| Formula | Space group | Theory | Result |
|---|---|---|---|
| CsCl-type PtZr | - | r²SCAN | mean Bader basin volume (Zr) 13.3 Å³; mean Bader basin volume (Pt) 24.0 Å³ |
| rhombohedral Au4CaMgZn2 | R-3m, #166 | r²SCAN | mean Bader basin volume (Ca) 13.4 Å³; mean Bader basin volume (Mg) 5.4 Å³; mean Bader basin volume (Au) 25.6 Å³; mean Bader basin volume (Zn) 13.9 Å³ |